| formula | system | method | remark | result |
|---|---|---|---|---|
| Ru(0001) surface with a 1/4 ML p(2×2) oxygen adlayer in hcp hollow sites | surface Ru atom (bonded to H and 9 Ru; 1.3 Å below the adsorbate-free surface's top heavy atom) beside the adsorbed product of the step Ti(NMe2)4 → Ti(NMe2)3* + NMe2*, areal coverage of 0.99 per square nanometer | r2SCAN+rVV10 | the product may have lower forms | bond length d(Ru-H) 2.02 Å; smallest bond length d(Ru–Ru) 2.53 Å; d_max(Ru–Ru) 2.72 Å |
| clean (110) surface of RuAl | surface Ru atom (bonded to H, 6 Al and 4 Ru, and to Si of the adsorbate; 0.1 Å above the adsorbate-free surface's top heavy atom; one of 2 alike) beside reacted SiH3(NiPr2) (split into C6H15NSi (on Al and Ru) and 2 × H (on Ru)), areal coverage of 1.00 per square nanometer | r2SCAN+rVV10 | other products may be lower | bond length d(Ru-H) 1.77 Å; shortest Ru–Al bond length 2.58 Å; longest Ru-Al bond distance 2.67 Å; smallest bond length d(Ru–Ru) 2.88 Å; d_max(Ru–Ru) 3.04 Å; d(Ru–Si_ads) 2.36 Å |